SmNiGe3 (space group Cmmm)
functional: r²SCAN
small-sphere absorption in water over the 400–700 nm range: 14 μm²/μm³
small-sphere absorption in water over the 700–1350 nm range: 4.4 μm²/μm³

LaRhZnGe2 (space group I-4m2)
functional: r²SCAN
small-sphere absorption in water over the 400–700 nm range: 17 μm²/μm³
small-sphere absorption in water over the 700–1350 nm range: 6.1 μm²/μm³

NdMgNi4H7 (space group F-43m)
functional: r²SCAN
small-sphere absorption in water over the 400–700 nm range: 18 μm²/μm³
small-sphere absorption in water over the 700–1350 nm range: 7.7 μm²/μm³

Sr2CuAu2 (space group Immm)
functional: r²SCAN
small-sphere absorption in water over the 400–700 nm range: 32 μm²/μm³
small-sphere absorption in water over the 700–1350 nm range: 7.7 μm²/μm³

NdIrSi3 (space group I4mm)
functional: r²SCAN
small-sphere absorption in water over the 400–700 nm range: 12 μm²/μm³
small-sphere absorption in water over the 700–1350 nm range: 4.7 μm²/μm³

RhAgSn4 (space group I4/mcm)
functional: r²SCAN
small-sphere absorption in water over the 400–700 nm range: 11 μm²/μm³
small-sphere absorption in water over the 700–1350 nm range: 3.1 μm²/μm³

HfCuGa (space group P-6m2)
functional: r²SCAN
small-sphere absorption in water over the 400–700 nm range: 15 μm²/μm³
small-sphere absorption in water over the 700–1350 nm range: 4.3 μm²/μm³

ScRu2Sb (space group Fm-3m)
functional: r²SCAN
small-sphere absorption in water over the 400–700 nm range: 8.1 μm²/μm³
small-sphere absorption in water over the 700–1350 nm range: 1.8 μm²/μm³

AgCd2GaO4 (space group I-42m)
functional: r²SCAN
small-sphere absorption in water over the 400–700 nm range: 7.0 μm²/μm³
small-sphere absorption in water over the 700–1350 nm range: 3.6 μm²/μm³

IrCu2Zn8 (space group Immm)
functional: r²SCAN
small-sphere absorption in water over the 400–700 nm range: 16 μm²/μm³
small-sphere absorption in water over the 700–1350 nm range: 3.5 μm²/μm³

MgRh4B4 (space group P42/nmc)
functional: r²SCAN
small-sphere absorption in water over the 400–700 nm range: 13 μm²/μm³
small-sphere absorption in water over the 700–1350 nm range: 5.5 μm²/μm³

Fe2IrGe (space group F-43m)
functional: r²SCAN
small-sphere absorption in water over the 400–700 nm range: 16 μm²/μm³
small-sphere absorption in water over the 700–1350 nm range: 5.2 μm²/μm³

BaSrCu2As2 (space group P-3m1)
functional: r²SCAN
small-sphere absorption in water over the 400–700 nm range: 12 μm²/μm³
small-sphere absorption in water over the 700–1350 nm range: 1.1 μm²/μm³

ScW2 (space group Fd-3m)
functional: r²SCAN
small-sphere absorption in water over the 400–700 nm range: 12 μm²/μm³
small-sphere absorption in water over the 700–1350 nm range: 5.2 μm²/μm³

MnCo5 (space group P-62m)
functional: r²SCAN
small-sphere absorption in water over the 400–700 nm range: 13 μm²/μm³
small-sphere absorption in water over the 700–1350 nm range: 4.1 μm²/μm³

Y3Rh4As4 (space group Immm)
functional: r²SCAN
small-sphere absorption in water over the 400–700 nm range: 13 μm²/μm³
small-sphere absorption in water over the 700–1350 nm range: 5.8 μm²/μm³

Pt8Al2Ge (space group C2/m)
functional: r²SCAN
small-sphere absorption in water over the 400–700 nm range: 16 μm²/μm³
small-sphere absorption in water over the 700–1350 nm range: 4.4 μm²/μm³

Ta8Au (space group I4/mmm)
functional: r²SCAN
small-sphere absorption in water over the 400–700 nm range: 15 μm²/μm³
small-sphere absorption in water over the 700–1350 nm range: 4.1 μm²/μm³

BaIn2Sn3 (space group P6/mmm)
functional: r²SCAN
small-sphere absorption in water over the 400–700 nm range: 13 μm²/μm³
small-sphere absorption in water over the 700–1350 nm range: 2.6 μm²/μm³

Mg6PdZn5 (space group P2/m)
functional: r²SCAN
small-sphere absorption in water over the 400–700 nm range: 8.4 μm²/μm³
small-sphere absorption in water over the 700–1350 nm range: 1.6 μm²/μm³

La6In5Ge (space group Cmmm)
functional: r²SCAN
small-sphere absorption in water over the 400–700 nm range: 18 μm²/μm³
small-sphere absorption in water over the 700–1350 nm range: 5.4 μm²/μm³

Sc4Ir5In (space group P4/mmm)
functional: r²SCAN
small-sphere absorption in water over the 400–700 nm range: 20 μm²/μm³
small-sphere absorption in water over the 700–1350 nm range: 4.7 μm²/μm³

Zr3NiAl2C (space group Fd-3m)
functional: r²SCAN
small-sphere absorption in water over the 400–700 nm range: 16 μm²/μm³
small-sphere absorption in water over the 700–1350 nm range: 4.0 μm²/μm³

La2Ir4AuAs3 (space group P-4m2)
functional: r²SCAN
small-sphere absorption in water over the 400–700 nm range: 12 μm²/μm³
small-sphere absorption in water over the 700–1350 nm range: 4.8 μm²/μm³